Calculated properties

We ran CAM-B3LYP on cubic Cu3N (geometry: r2SCAN) and found that its calculated direct gap Eg^dir is 4.26 eV. Measurements on Cu3N (Pm-3m) find a smallest direct gap of 2.22 eV (film, deposited at N2 flow ratio 0.7, 5.0 Pa, Tauc plot).
When Ba3Gd2P4S16 (Pbcn) is calculated with HSE06, the calculated direct gap Eg^dir is 3.47 eV.